- clean Si(001)-2×1 with one As atom just underneath the site, reaction PH3(g) → PH2* + H* (dissociative adsorption) at the two atoms of one dimer (bare Si and bare Si), 2.36 nm² surface cell: r2SCAN+rVV10 P-Si distance at the transition state (a bond that the reaction forms) 2.28 Å, H-Si distance at the transition state (a bond that the reaction forms) 2.00 Å, P-H distance at the transition state (a bond that the reaction breaks) 1.60 Å, lower bound on the transition state's imaginary frequency 928 cm-1
- bare silicon (001) wafer surface, 2×1 reconstructed, reaction PH3(g) → PH2* + H* (dissociative adsorption) at facing atoms of two dimer rows (bare Si and bare Si), 2.36 nm² surface cell: r2SCAN+rVV10 P-Si distance at the transition state (a bond that the reaction forms) 2.30 Å, H-Si distance at the transition state (a bond that the reaction forms) 1.83 Å, P-H distance at the transition state (a bond that the reaction breaks) 1.76 Å, lower bound on the transition state's imaginary frequency 868 cm-1
- clean Si(001)-2×1, with one Ge atom just under the site, reaction PH3(g) → PH2* + H* (dissociative adsorption) at the two atoms of one dimer (bare Si and bare Si), 2.36 nm² cell: r2SCAN+rVV10 P-Si distance at the transition state (a bond that the reaction forms) 2.28 Å, H-Si distance at the transition state (a bond that the reaction forms) 2.04 Å, P-H distance at the transition state (a bond that the reaction breaks) 1.58 Å, lower bound on the transition state's imaginary frequency 914 cm-1